First-principles data

When Cu2AuIn4 (space group C2/m) is calculated with SevenNet-l3i5 (machine-learned potential), the volume is 22 Å³ per atom. We ran hybrid DFT (HSE06) on NpPt2 (space group Fd-3m) and found that its density of states within about 0.2 eV of the Fermi level is 0.238 states/eV per atom, its spin polarisation near the Fermi level is 25.68 % and its largest spin moment on one atom is 3.821 μB. We ran r²SCAN+D3(BJ) on C4H12F4O2Se2Sn2 (space group P-1) and found that its volume is 12 Å³ per atom. We ran DFT (r2SCAN) on Ir2InB (space group Cmcm) (-0.5% uniaxial strain along [010]) and found that its energy relative to the unstrained cell is 0.291 meV/atom and its uniaxial stress, positive in tension is -1.310 GPa. When KRb5Au2Br4 (space group C2/m) is calculated with r²SCAN+SOC (remark: doubtful), the hole mass (harmonic mean over directions) is 2.515 m_e. We ran BEEF-vdW on Cu2InGaO4 (space group P-6m2) and found that its formation energy is -1.2 eV per atom. We ran DFT (r2SCAN) on Mn2GeSe4 (space group I-42m) (remark: doubtful: it relaxed to a cell whose proportions differ from the given one's by over 8%) and found that its formation energy is -0.7 eV per atom. When NiPt3Te4 (space group Fmmm) (+3% biaxial strain in the (001) plane, other dimensions held) is calculated with DFT (r2SCAN), the density of states within about 0.2 eV of the Fermi level is 0.143 states/eV per atom, the energy relative to the unstrained cell is 22.18 meV/atom and the mean in-plane stress, positive in tension is 4.360 GPa. We ran DFT (PBEsol) on SmYCo (space group Immm) (+1% biaxial strain in the (100) plane) (remark: doubtful) and found that its volume is 25 Å³ per atom. Measurements on SrMoO3 (cubic perovskite, Pm-3m) find a density of 6.127 g/cm³ (theoretical density). We ran DFT (PBEsol) on SrMoO3 (strontium molybdenum trioxide) (space group I4/mcm) and found that its lattice constant a is 5.592 Å, its lattice constant c is 7.909 Å, its density is 6.219 g/cm³ and its mean distance to the nearest neighbour is 2.138 Å. When CuSe2F (space group C2221) is calculated with hybrid DFT (HSE06), the calculated band gap is 0.0 eV. When Ge2Sn2Se3Te (space group Amm2) is calculated with r²SCAN+rVV10, the hole mass (harmonic mean over directions) is 0.144 m_e.